With r2SCAN, we obtain for GdGaGe in #109 a mass per unit volume of 7.89 g/cm3, an E_compound − E_competing phases of 21 meV per atom, a cohesive energy of 4.29 eV per atom and a D(E_F) of 0.26 per eV per atom.

With r²SCAN+U, we obtain for Cu8MnAl15O32 in #12 (remark: the magnetic order is undecided) a maximum atomic magnetic moment μ_max of 2.70 μB, a magnetisation μ_0M of 0.09 T, a spin polarization ratio at the Fermi energy (absolute value) of 100 % and an E(lowest non-FM order) − E(FM) of -4 meV per magnetic atom.

Calculations on a (211)-oriented surface of ZrCu4Ag in #216 with PBEsol yield a γ_surf of 1.95 J/m².

With PBEsol, we obtain for V7Cr in #139 a net spin moment of 0.00 μ_B/atom.

Calculations on TaCo47Ga16 in #42 with r2SCAN yield a V/N of 11.6 Å³ per atom.

With r2SCAN, we obtain for Sc2Pt4Al3 in #64 a mass per unit volume of 10.62 g/cm3, an E_compound − E_competing phases of 31 meV per atom, a cohesive energy of 5.82 eV per atom and a D(E_F) of 0.41 per eV per atom.

With HSE06 without dispersion (on r²SCAN+rVV10's structures), we obtain for SnO in #31 (scheme: MBD-FI, parts: layers) an exfoliation energy (HSE06, no vdW correction) of 4.3 meV/Å².

With r2SCAN, we obtain for S in an interstitial position in Ti2AlN in #194 a binding energy (BE) of one additional S atom of -1.26 eV, a volume occupied by a single inserted S atom of 15.0 Å^3 and a ΔM_tot of the cell on adding one S atom of 0.00 μB.

With r2SCAN, we obtain for In2V2O7 in Fd-3m a bulk modulus of 213 GPa.

With r2SCAN, we obtain for a (10-1)-oriented surface of Fe3Al3Ge2 in #2 a γ_surf of 1.23 J/m².

Calculations on Ni2HTeO6 in #1 with r2SCAN yield a shear elastic modulus of 58 GPa and an E of 149 GPa.

Calculations on Ba4Mn3O10 in #64 with r²SCAN+U yield an E_f of -2.61 eV per atom.